Calculations on YCuOSe (space group P4/nmm) (at p = 7.5 GPa) with r2SCAN+rVV10 yield a calculated E_gap of 2.1 eV. In experiments on YCuOSe (tetragonal, P4/nmm) at ambient pressure, the optical gap is 2.58 eV (powder, direct, diffuse reflection).

Calculations on ordered AlTeBr₀.₂₅Cl₀.₂₅I₀.₅ (space group P1) with PET-MAD-S 1.6+D3(BJ) (machine-learned potential) yield an average volume per atom of 35 Å³/atom.

With r²SCAN, we obtain for WC-type tungsten mononitride ((101̄0) biaxial strain, ε = +2%) a lowest Γ-point phonon frequency excluding acoustic modes (imaginary reported as negative) of 420.2 cm⁻¹.

Calculations on Ti₃Ni₂PdGe₃ (space group Amm2) with r2SCAN-L yield an enthalpy of formation of -0.6 eV per atom.

Calculations on In₃Te₂S₂ (space group C2/m) with RPA@r2SCAN (remark: doubtful: it includes the strain energy of another functional's geometry) yield an enthalpy of formation of -0.5 eV per atom.

Calculations on barium nickelate (space group P6₃mc) with PBEsol yield a calculated E_gap of 1.1 eV.

With PBEsol, we obtain for YPdZnSi₂ (space group I4̄m2) an enthalpy of formation of -0.8 eV per atom.

With PBEsol, we obtain for Na₂YSbSe₄ (space group P2/m) a bulk modulus of 40 GPa.

Calculations on α-silicon nitride (space group P31c) with r²SCAN yield an enthalpy of formation of -1.3 eV per atom. Experiment gives it a formation enthalpy of -850.9 kJ/mol (α).

With HSE12, we obtain for CdPt₅As (space group P4/mmm) (at the lattice parameters of CdPt₅P) (remark: without LO-TO splitting) an ω_max(Γ) of 259 cm⁻¹.

With PBEsol, we obtain for ordered Hf₀.₂₅Ti₀.₇₅C (space group Cmmm) an enthalpy of formation of -0.9 eV per atom.

With PBEsol, we obtain for Y₂Sc₂AlN₅ (space group Immm) (remark: doubtful: the gap is so narrow that the bands may be inverted) a hole conductivity effective mass (directional harmonic mean) of 0.379 m₀.